Simulation summary

1. CaCuAgSi2 (space group I-4m2): r2SCAN imaginary part of the dielectric constant due to interband transitions at 3 eV 11, imaginary part of the dielectric constant due to interband transitions at 5 eV 6.5
2. Rb2PbSnBr6 (space group P21/c): r2SCAN+rVV10 minimum tin–bromine bond distance d_min 2.93 Å, minimum lead–bromine bond distance d_min 2.99 Å, minimum rubidium–bromine bond distance d_min 3.41 Å
3. tetragonal AuFeZr2 (space group P4/mmm): r2SCAN EFG Vzz (Zr) 0.70 ×10²¹ V/m², EFG asymmetry parameter η at the Zr site 0.00, Zr quadrupolar coupling constant CQ (absolute value) 2.96 MHz, highest NQR transition frequency for Zr 0.889 MHz, EFG Vzz (Fe) 1.76 ×10²¹ V/m², EFG asymmetry parameter η at the Fe site 0.00
4. NiAs-type TiAs (space group P63/mmc): r2SCAN free-carrier plasma energy without interband screening 3.50 eV, lowest of the three principal unscreened plasma energies 2.98 eV, lowest plasmon energy ħω_pl 19.81 eV, solar absorptance αs (opaque) 51 %, T_lum (film thickness 10 nm) 29 %, spectral width of the indefinite-permittivity range 0.00 eV
5. cubic RuTa3 (space group Pm-3n): r2SCAN EFG Vzz (Ta) 23.7 ×10²¹ V/m², EFG asymmetry parameter η at the Ta site 0.00, Ta quadrupolar coupling constant CQ (absolute value) 1819 MHz, highest NQR transition frequency for Ta 390 MHz, EFG Vzz (Ru) 0.00 ×10²¹ V/m²
6. Ti2Co2Pt2ZnAl (space group P-4m2): r2SCAN L* 77, a* coordinate in CIELAB color space -1, b* -1, CIELAB chroma 2
7. CuPt-type GaInP2: r2SCAN elastic tensor component C11 137 GPa, elastic tensor component C12 45.3 GPa, elastic tensor component C13 39.5 GPa, elastic tensor component C33 157 GPa, elastic tensor component C44 38.1 GPa, elastic tensor component C14 -12.1 GPa
8. tetragonal GaNi9Ti2 (space group P4/mmm): r2SCAN total magnetic moment per atom 0.05 μB per atom
9. TlCoVCl6 (space group C2): r2SCAN+U+rVV10 average QTAIM atomic volume of Tl 32.6 Å3, average QTAIM atomic volume of Co 10.5 Å3, average QTAIM atomic volume of V 9.4 Å3, average QTAIM atomic volume of Cl 29.5 Å3
10. tetragonal Cs7O2Br3 (space group I4/mmm): r2SCAN+rVV10 EFG Vzz (O) 0.53 ×10²¹ V/m², EFG asymmetry parameter η at the O site 0.00, O quadrupolar coupling constant CQ (absolute value) 0.329 MHz, highest NQR transition frequency for O 0.099 MHz
11. C12H12ClCuN4O4S4 (space group P-1): HSE06 calculated smallest direct gap 3.23 eV, calculated band-gap energy (incl. SOC) 3.17 eV
12. orthorhombic SnBa2SbTe5 (space group Cmc21): r2SCAN+rVV10 E_form -1.02 eV/atom
13. monoclinic Ir4Si5 (space group P21/m): r2SCAN E_form -0.72 eV/atom
14. monoclinic AlZn11Y (space group C2/m): r2SCAN elastic tensor component C11 144 GPa, elastic tensor component C12 54.8 GPa, elastic tensor component C13 60.1 GPa, elastic tensor component C22 171 GPa, elastic tensor component C23 65.8 GPa, elastic tensor component C33 170 GPa
15. Ca2Mg (space group P4/mmm): r2SCAN resistivity–mean free path product along the worst axis 15.2 ×10⁻¹⁶ Ω m²
16. orthorhombic SnCoY (space group Pnma): r2SCAN logarithmic volume derivative of the magnetic moment 1.03, inverse volume compressibility 76.7 GPa